r2SCAN gives Ca4Ir6O19 in I23 a daylight transmittance at a film thickness of 10 nm of 82 %, a plasmonic FOM (−Re ε/Im ε) at 633 nm of 0.00, a reflectance R at λ = 633 nm of 15 %, a polarised reflectance contrast ΔR at 633 nm of 0 points, an imaginary part of the interband dielectric function averaged over 800–2500 nm of 20.8 and a mean absorption cross section per unit volume of a small sphere in water at wavelengths from 700 to 1350 nm of 19.5 μm² per μm³. HSE06 predicts that Pb2Tm6MnS14 in P3 (remark: 4f levels left out) has a theoretical energy gap of 1.2 eV. r2SCAN's bands fitted to HSE06's (with spin-orbit coupling) gives Sc3GaS6 in R3 a HSE06+SOC band gap of the bands used of 2.11 eV. r2SCAN gives NaO3 in Imm2 a crystallographic density Dx of 2.28 g/cm3, an energy above the convex hull of competing phases of 32 meV/atom and a cohesive energy (E_coh) of 3.02 eV per atom. r2SCAN gives Ba4Ta2O9 in P63/m a heat of formation of -3.2 eV per atom. r2SCAN gives the (10-12) surface of CaMg2Bi2 in P-3m1 a surface energy per unit area of 0.6 J/m². r2SCAN predicts that Ti3GeN in Cmcm has a theoretical energy gap of 0.0 eV. harmonic phonons in HSE06 (as a correction to r2SCAN's) predicts that orthorhombic NdGaO3 has an average phonon frequency (HSE06) of 329 cm-1, a zero-point vibrational energy calculated with HSE06 of 61.1 meV/atom, a phonon ω_min over cell-doubling q (HSE06, < 0 if imaginary) of 70 cm-1, a highest HSE06 phonon frequency of 698 cm-1, a per-axis RMS thermal displacement of O atoms at 0 K from HSE06 of 0.0543 Å and an average O force constant calculated with the HSE06 hybrid functional of 186 N/m. r2SCAN gives Y11Pd4Al9 in Cmmm a magnetic moment of 0.0 Bohr magnetons per atom. r2SCAN+rVV10 gives the (111) surface of SbTe5 in P2/m a surface energy per unit area of 0.3 J/m². r2SCAN gives Sc5TeS5 in C2/m a cell volume per atom of 21 Å3/atom. r2SCAN gives the (110) surface of Hf3InN in Pm-3m a surface energy per unit area of 1.7 J/m². r2SCAN+rVV10 gives ordered BeGe0.5Si0.5N2 in Pc a crystallographic density Dx of 4.16 g/cm3, an energy above the convex hull of competing phases of 3 meV/atom and a cohesive energy (E_coh) of 5.62 eV per atom. HSE06, without spin-orbit coupling gives AlCl3 in C2/m a theoretical bandgap of the photodiode absorber of 6.62 eV. r2SCAN predicts that the (10-11) surface of SrGe2 in P-3m1 has an E_vac − EF of 3.4 eV. HSE06, on the structure from r2SCAN+U, of the electrons alone, at long wavelengths predicts that CrTiSbO6 in P-421m has a refractive index anisotropy (Δn) of 0.155 and a n of 2.204. r2SCAN gives the (1-10) surface of ZnGa3ON3 in P1 a surface energy per unit area of 1.4 J/m². r2SCAN gives Ba3MoO6 in R-3 a modulus of elasticity in shear of 22 GPa and an elastic modulus of 61 GPa. r2SCAN+rVV10 gives Y2Ge in Pnma a magnetic moment of 0.6 Bohr magnetons per atom. r2SCAN gives C40 TaSi2 a magnetic moment of 0.0 Bohr magnetons per atom. r2SCAN predicts that BaCu3Ga2 in Cmcm has a r2SCAN resistivity of a square wire of width 8 nm at room temperature, including any spin-orbit correction of 52.3 micro-ohm cm, a Drude relaxation time at room temperature (r2SCAN, with any spin-orbit correction) of 7.8 fs, a phonon-limited resistivity at 77 K from the Ziman formula (r2SCAN, including any spin-orbit correction) of 10.41 micro-ohm cm, a r2SCAN plasma energy including any spin-orbit correction of 3.41 eV, a phonon-limited TCR at room temperature (r2SCAN, including any SOC correction) of 0.349 % per K and a ratio of the resistivity along the least conductive direction to that along the most conductive of 2.11. HSE06 predicts that TeSO5 in P-1 has a heat of formation of -1.1 eV per atom. r2SCAN predicts that Zr4NbC5 in C2/m has a r2SCAN electron-phonon resistivity at room temperature in the lowest-resistivity direction of 20.43 micro-ohm cm, a ρ_max/ρ_min over crystal directions in r2SCAN of 1.20, a phonon-limited resistivity at 77 K from the Ziman formula (r2SCAN) of 1.74 micro-ohm cm, a r2SCAN phonon-limited TCR at room temperature of 0.476 % per K, a τ_Drude (300 K, r2SCAN) of 11.5 fs and a r2SCAN plasma frequency of 4.35 eV. r2SCAN gives Mg4AgZn in I422 a magnetic moment of 0.0 Bohr magnetons per atom. r2SCAN gives Li5ZnTl in R3m a cell volume per atom of 17 Å3/atom. r2SCAN predicts that GdFe5Si3 in P4/mmm has a maximum atomic magnetic moment μ_max of 7.13 Bohr magnetons, a saturation magnetisation μ_0M_s of 0.45 T, a magnitude of the spin polarisation of the Fermi-level density of states of 25 % and a magnetic energy difference ΔE = E_other − EFM (lowest-energy other order) of -13 meV per magnetic atom. r2SCAN predicts that the (101) surface of SrCu4Si3 in P4/mmm has a surface energy per unit area of 1.0 J/m². r2SCAN predicts that Mg2ZnN2 in I4/mmm has a cell volume per atom of 16 Å3/atom. r2SCAN gives RuAsTe in P21/c a crystallographic density Dx of 8.43 g/cm3, an energy above the convex hull of competing phases of -50 meV/atom and a cohesive energy (E_coh) of 4.29 eV per atom. As measured, it has a density of 8.58 g/cm³ (arsenopyrite type, 298 K, X-ray density). r2SCAN gives the (211) surface of In2V2O7 in Fd-3m (remark: perhaps lowered by a distortion) a surface energy per unit area of 0.8 J/m². r2SCAN gives HfCuSi2 in P4/nmm a maximum phonon frequency ω_max at the Gamma point (no NAC) of 359 cm-1. r2SCAN+rVV10 predicts that ordered CuIn0.5Al0.5Se2 in I-4 has a modulus of elasticity in shear of 26 GPa and an elastic modulus of 70 GPa.